ZrTiN in Cmmm by optB88-vdW => density of states within about 0.4 eV of the Fermi level 0.580 states/eV per atom
monoclinic ZrTiN$_{2}$ in No. 12 by DFT-PBEsol => volume 10.6 Å³/atom
(11$\bar{2}$0) trigonal Cd$_{2}$SSe surface in No. 156, 8.4 Å thick by HSE06@PBE => ionization potential 6.57 eV
rhombohedral Zn$_{2}$PBr in No. 160, two-dimensional structure, 4 layers thick by DFT (LDA) => cleavage energy 0.20 J/m2
TiH$_{2}$, (110)-oriented film, slab thickness of about 8 Å by DFT-PBE => lattice constant a 3.127 Å, lattice constant b 4.423 Å, height between the outermost atoms 6.412 Å
ZrTiO4 in C2/m, (001) surface, 12.9 Å film by DFT-PBEsol => mean distance to the nearest neighbour 1.896 Å, distance between the film's outermost nuclei 12.62 Å, shortest distance between two atoms 1.619 Å
trigonal HfNbS$_{4}$ in No. 164, Ta$_{\mathrm{Hf}}$ defect, sublattice concentration 1/4 by r²SCAN+D3(BJ) (remark: doubtful) => density of states within about 0.4 eV of the Fermi level 0.416 states/eV per atom
MnCoFeNi5 in P4/mmm by DFT-PBE => magnetic moment 1.33 μB/atom
monoclinic W$_{4}$Se$_{5}$S$_{3}$ in No. 8, P$_{\mathrm{S}}$ defect (site 1 of 3), sublattice concentration 1/6 by PBE+D3(BJ) => lattice constant a 25.41 Å, lattice constant b 3.243 Å, lattice constant c 5.606 Å, mean distance from the doped site to its 3 nearest neighbours 2.406 Å, change in volume per atom -0.682 %
monoclinic Ga$_{5}$PN$_{3}$As in No. 8 by DFT-PBE => density of states within about 0.4 eV of the Fermi level 0.039 states/eV per atom, energy of mixing from Ga5P4As and Ga5N4As in the Cm structure 78.18 meV/atom
(11$\bar{2}$0) trigonal CdHgTe$_{2}$ surface in No. 156, 4.6 Å thick by PET-MAD-S 1.6 (machine-learned potential) => surface energy 0.19 J/m2
gamma-TiCu in P4/nmm, (100) surface, 7.8 Å film by DFT (LDA) => density of states within about 0.2 eV of the Fermi level 0.926 states/eV per atom
K2PtC2, (11-20) film, about 10 Å thick (on the ordered crystal's own axes), with Na for the outermost K by TPSS => ionization potential 3.08 eV
ScNbP2Br2 in Pm by PBE+D3(BJ) => lattice constant a 5.745 Å, lattice constant b 3.605 Å, lattice constant c 6.581 Å, density 4.383 g/cm³, mean distance to the nearest neighbour 2.512 Å, β of the conventional cell 91.56 °
HfNiSi, (110)-oriented film, ~10 Å thick, indexed on the ordered crystal's axes, outermost Hf replaced by V by DFT-PBEsol => largest spin moment on one atom 1.093 μB
CsAuBr3 perovskite in I4/mmm, neutral Au vacancy (2-fold site), supercell size: 30 atoms, reference: pure elements by revPBE+D3(BJ) (remark: doubtful: it includes the strain energy of another functional's geometry) => formation energy 0.92 eV